Calculated properties

AgHg4F10 in C2/m / DFT-r2SCAN / mean atoms-in-molecules (AIM) charge on Ag 1.30 e / mean atoms-in-molecules (AIM) charge on Hg 1.38 e / mean atoms-in-molecules (AIM) charge on F -0.68 e
tetragonal Al₃CrRu₄ in I4/mmm, tetragonal / DFT-r2SCAN / absorption cross section per particle volume (C_abs/V) for a small sphere immersed in water, 400 to 700 nm 11 μm²/μm³ / absorption cross section per particle volume (C_abs/V) for a small sphere immersed in water, 700 to 1350 nm 2.8 μm²/μm³
monoclinic La₄O₇Pd in C2/m, monoclinic / DFT-r2SCAN / mean atoms-in-molecules (AIM) charge on La 2.10 e / mean atoms-in-molecules (AIM) charge on Pd 0.77 e / mean atoms-in-molecules (AIM) charge on O -1.31 e
orthorhombic Ir₅PtW₂ in Amm2, orthorhombic / DFT-r2SCAN / mean atoms-in-molecules (AIM) charge on W 1.35 e / mean atoms-in-molecules (AIM) charge on Ir -0.43 e / mean atoms-in-molecules (AIM) charge on Pt -0.54 e
LiEuB3S6 in Cc / DFT-r2SCAN / m_e* 3.10 m0
monoclinic MoO₄Zn in P2₁/c, monoclinic / DFT-HSE06 / calculated E_gap 4.85 eV; vs experiment: MoO4Zn (wolframite, P2/c): band gap = 3.22 eV
trigonal AcO₆PuY in P3̄1c, trigonal / r²SCAN+U / Pu magnetic moment 2.13 μ_B / O magnetic moment -0.08 μ_B
tetragonal BaSn₃Zn in I4mm, tetragonal / DFT-r2SCAN (remark: metallic, and in good metals electrons carry most of the heat) / K/G 2.76 / longitudinal sound velocity 3.25 km s⁻¹ / shear sound velocity 1.60 km s⁻¹ / average sound speed v_avg 1.80 km s⁻¹ / Debye temperature (Θ_D) 175 K / minimum lattice thermal conductivity 0.38 W m⁻¹ K⁻¹
triclinic C₁₈H₂₀B₂F₆MnN₁₂Sb in P1̄, triclinic / r²SCAN+rVV10 / valence band edge splitting ΔE_v between spin channels 1.16 eV / CBM offset between the two spin channels 1.45 eV
Y2ZrIr2In3 in Amm2 / DFT-r2SCAN / rigidity modulus 40.9 GPa / E 108 GPa / Poisson's ratio ν 0.32 / density 9.42 g/cc / incompressibility K 99.9 GPa / A_U 0.93
orthorhombic Pr₃Zn₁₁ in Immm, orthorhombic / DFT-r2SCAN / lightness in the CIE L*a*b* color space 81 / CIELAB a* (+ red, − green) 1 / b* coordinate in CIELAB colour space -1 / CIE 1976 a,b chroma 1
ScHf2Pt9 in P4/mmm / DFT-r2SCAN / density of states at the Fermi energy including spin-orbit interaction 0.33 per eV per atom / cohesive energy including spin-orbit coupling 6.33 eV per atom
Co7(TeO3)4Br6 in C2/c / DFT-HSE06 / calculated minimum direct energy gap 3.89 eV / calculated SOC-corrected band gap 3.80 eV
monoclinic BaCl₈Ga₂Zr in P2/m, monoclinic / r²SCAN+rVV10 shifted to the HSE06 gap / direct absorption onset at α = 1 μm⁻¹ 3.18 eV / calculated optical absorption onset relative to E_g 0.28 eV / direct absorption onset at α = 10 μm⁻¹ 3.24 eV / optical absorption coefficient for vertical transitions at a wavelength of 589 nm 0.00 per μm / theoretical maximum power conversion efficiency of a 0.5 μm thick solar cell from direct absorption 2.9 %
Pd5Ge in C2/m / DFT-r2SCAN / stiffness coefficient c46 17.2 GPa
tetragonal Nb₂TaW in P4/mmm, tetragonal / DFT-r2SCAN / magnitude of C_Q(Nb) 24.8 MHz / highest Nb NQR frequency 3.83 MHz / EFG tensor eigenvalue V_zz for W 1.10 ×10²¹ V/m² / electric field gradient asymmetry η at the tungsten nucleus 0.00
monoclinic Au₆Cu₂In in C2/m, monoclinic / DFT-r2SCAN / rigidity modulus 20.0 GPa / E 57.1 GPa / Poisson's ratio ν 0.43 / density 15.7 g/cc / incompressibility K 122 GPa / A_U 7.5
orthorhombic Pt₃Si₅Sr₂ in Ibam, orthorhombic / DFT-r2SCAN / mean atoms-in-molecules (AIM) charge on Sr 1.37 e / mean atoms-in-molecules (AIM) charge on Pt -1.56 e / mean atoms-in-molecules (AIM) charge on Si 0.39 e
CoRhIr in P3m1 / DFT-r2SCAN / Re(ε) at 633 nm -26 / Im(ε) at 633 nm 27
orthorhombic BrIO₂V₂ in Pmm2, orthorhombic / r²SCAN+U+rVV10 / average Bader volume per V atom 9.1 Å3 / average Bader volume per O atom 12.4 Å3 / average Bader volume per I atom 39.4 Å3 / average Bader volume per Br atom 33.6 Å3
Pd4AgAu4 in I4/mmm / DFT-r2SCAN / palladium 4d density of states at the Fermi energy per eV per palladium atom 0.67 / silver 4d density of states at the Fermi energy per eV per silver atom 0.044 / gold 5d density of states at the Fermi energy per eV per gold atom 0.13
tetragonal Au₂Cu₅Mn in I4/mmm, tetragonal / r²SCAN + SOC / magnetocrystalline anisotropy K -0.98 MJ/m³ / E_MCA -0.66 meV per magnetic atom
monoclinic Ga₅Ni₂Y₄ in P2/m, monoclinic / DFT-r2SCAN / maximum ρλ over the transport axes 25.0 ×10⁻¹⁶ Ω m²
rhombohedral CaCo₂Si in R3̄m, rhombohedral / DFT-r2SCAN / mean atoms-in-molecules (AIM) charge on Ca 1.40 e / mean atoms-in-molecules (AIM) charge on Co -0.46 e / mean atoms-in-molecules (AIM) charge on Si -0.47 e
RbKHgBr4 in P21/m / r²SCAN+rVV10 / mean atoms-in-molecules (AIM) charge on Rb 0.86 e / mean atoms-in-molecules (AIM) charge on K 0.85 e / mean atoms-in-molecules (AIM) charge on Hg 0.65 e / mean atoms-in-molecules (AIM) charge on Br -0.59 e
rhombohedral CdIn₂O₆Ti in R3, rhombohedral / DFT-r2SCAN / electron DOS effective mass 0.36 m0 / effective density of states at the conduction band edge at 300 K 5.5e+18 cm^-3 / E_CB2 − E_CB1 0.77 eV / valence-band hole effective mass 1.8 m0 / m_h* (DOS) 3.2 m0 / hole effective density of states (Nv) at 300 K 1.4e+20 cm^-3
orthorhombic Hf₂RhRu in Pmma, orthorhombic / DFT-r2SCAN / number of 5d electrons per hafnium atom in filled states 2.9 / hafnium 5d band centre (filled states only, Fermi level at zero) -3.36 eV / number of 4d electrons per ruthenium atom in filled states 7.4 / ruthenium 4d band centre (filled states only, Fermi level at zero) -3.11 eV / number of 4d electrons per rhodium atom in filled states 8.3 / rhodium 4d band centre (filled states only, Fermi level at zero) -3.56 eV
triclinic C₁₂H₁₇NO₃ in P1̄, triclinic / r²SCAN+rVV10 / mean atoms-in-molecules (AIM) charge on C 0.30 e / mean atoms-in-molecules (AIM) charge on H 0.08 e / mean atoms-in-molecules (AIM) charge on O -1.21 e / mean atoms-in-molecules (AIM) charge on N -1.35 e
monoclinic AcKO₃Pb in P2₁/m, monoclinic / r²SCAN+rVV10 / nearest-neighbour bond length d(Pb–O) 2.25 Å / nearest-neighbour bond length d(Ac–O) 2.48 Å / nearest-neighbour bond length d(K–O) 2.79 Å
CrMnAlC in P-3m1 / DFT-r2SCAN / magnetic moment per atom 0.65 μB/atom
tetragonal BrCl₂CsPb in P4/mbm, tetragonal / r²SCAN+rVV10 / electron DOS effective mass 0.52 m0 / effective density of states at the conduction band edge at 300 K 9.3e+18 cm^-3 / E_CB2 − E_CB1 0.44 eV / valence-band hole effective mass 0.28 m0 / m_h* (DOS) 0.28 m0 / hole effective density of states (Nv) at 300 K 3.8e+18 cm^-3
HfCoNiZn in F-43m / DFT-r2SCAN / rigidity modulus 71.9 GPa / E 188 GPa / Poisson's ratio ν 0.31 / density 11 g/cc / incompressibility K 161 GPa / A_U 0.57